Calculated properties

At the r2SCAN+rVV10 level, a freestanding rutile-type SnO$_{2}$ (P42/mnm) nanosheet with (100) faces and a thickness of 6 cation layers (2×1 cell, with 1 NH3 taken up on each face per 30 Å² cell) (remark: not checked against measurements) shows an effective coordination number in cation layer 1 (counted from the surface, mean of both faces) of 5.4, an effective coordination number in cation layer 2 (counted from the surface, mean of both faces) of 6.0 and an effective coordination number in cation layer 3 (counted from the surface, mean of both faces) of 6.0.

At the r2SCAN+rVV10 level, a free-standing (011) film of 10 cation layers cut from monoclinic (P21/c) ZrO2 (bare) (remark: not checked against measurements) shows an effective coordination number in cation layer 1 (counted from the surface, mean of both faces) of 5.2, an effective coordination number in cation layer 2 (counted from the surface, mean of both faces) of 6.4, an effective coordination number in cation layer 3 (counted from the surface, mean of both faces) of 6.8, an effective coordination number in cation layer 4 (counted from the surface, mean of both faces) of 6.7 and an effective coordination number in cation layer 5 (counted from the surface, mean of both faces) of 6.8.

At the r2SCAN+rVV10 level, a freestanding Hf$_{0.5}$Zr$_{0.5}$O$_{2}$ membrane with (101) faces and 10 cation layers, derived from the tetragonal P42/nmc polymorph (indexed on a 3.6 × 3.6 × 5.2 Å cell, Hf and Zr in alternate planes, bare) (remark: not checked against measurements) shows an effective coordination number in cation layer 1 (counted from the surface, mean of both faces) of 6.1, an effective coordination number in cation layer 2 (counted from the surface, mean of both faces) of 7.0, an effective coordination number in cation layer 3 (counted from the surface, mean of both faces) of 6.8, an effective coordination number in cation layer 4 (counted from the surface, mean of both faces) of 6.8 and an effective coordination number in cation layer 5 (counted from the surface, mean of both faces) of 6.7.

According to r2SCAN+rVV10, the 6-cation-layer free-standing (0001) slab of hexagonal wurtzite GaN (P63mc) (2×2 cell, with 3 × (Cl⁻ added on the positive face and H⁺ added on the negative face) per 35 Å² cell) (remark: not checked against measurements) has an effective coordination number in cation layer 1 (counted from the polarization's positive face) of 3.9, an effective coordination number in cation layer 2 (counted from the polarization's positive face) of 4.0, an effective coordination number in cation layer 3 (counted from the polarization's positive face) of 4.0, an effective coordination number in cation layer 4 (counted from the polarization's positive face) of 4.0, an effective coordination number in cation layer 5 (counted from the polarization's positive face) of 4.0 and an effective coordination number in cation layer 6 (counted from the polarization's positive face) of 4.0.